Computed values

ωB97X-D3(BJ) gives the gas-phase oxidative addition CoCp(CO) + GeH4 → CoH(GeH3)Cp(CO) a r(Ge···H) in the product (cleaved bond) of 2.31 Å, a Mayer bond index for the cleaved Ge-H bond in the product of 0.10, a newly formed Co–Ge bond distance in the product of 2.29 Å, a Co–Ge Mayer bond order in the product (new bond) of 0.79, a newly formed Co–H bond distance in the product of 1.46 Å and a Co–H Mayer bond order in the product (new bond) of 0.75.
ωB97X-D3(BJ) predicts that the gas-phase oxidative addition RhCp(CO) + GeH4 → RhH(GeH3)Cp(CO) has a r(Ge···H) in the product (cleaved bond) of 2.47 Å, a Mayer bond index for the cleaved Ge-H bond in the product of 0.07, a newly formed Rh–Ge bond distance in the product of 2.39 Å, a Rh–Ge Mayer bond order in the product (new bond) of 0.85, a newly formed Rh–H bond distance in the product of 1.55 Å and a Rh–H Mayer bond order in the product (new bond) of 0.82.